According to r2SCAN meta-GGA, Sb substituting for Si (site 4 of 4) in MoSi4C5 [P3m1] (1 in 16) has an a of 3.104 Å, a c-axis lattice parameter of 13.28 Å, an average of the 4 shortest interatomic distances from the doping site of 2.087 Å and a relative variation of the volume per atom of 1.862 %.

According to DFT-LDA, the (11-20) surface plane of Mo3CrN4 [P-6m2] (5.6-Å-thick slab) (remark: doubtful) has an electronic DOS in a window of about ±0.2 eV centered on the Fermi energy of 0.637 states/eV per atom.